Computed values

1. CaPd$_{3}$ [Pm$\bar{3}$m, cubic]: DFT-r2SCAN ΔH$_{f}$ -0.52 eV atom⁻¹
2. PdHfF8 [C2/m]: r²SCAN+rVV10 ΔH$_{f}$ -2.60 eV atom⁻¹
3. LaMgSn [Pnma, orthorhombic]: DFT-r2SCAN ΔH$_{f}$ -0.70 eV atom⁻¹
4. KPtBr3 [P21/c]: r²SCAN+rVV10 ΔH$_{f}$ -0.93 eV atom⁻¹
5. Zr$_{2}$ON$_{2}$ [Iba2, orthorhombic]: DFT-r2SCAN ΔH$_{f}$ -2.41 eV atom⁻¹
6. Sr$_{2}$TiGeO$_{6}$ [Fm$\bar{3}$m, cubic]: DFT-r2SCAN ΔH$_{f}$ -2.98 eV atom⁻¹
7. WFeP [Pnma, orthorhombic]: DFT-r2SCAN ΔH$_{f}$ -0.28 eV atom⁻¹
8. Pd$_{2}$GaAl [P2$_{1}$, monoclinic]: DFT-r2SCAN ΔH$_{f}$ -0.79 eV atom⁻¹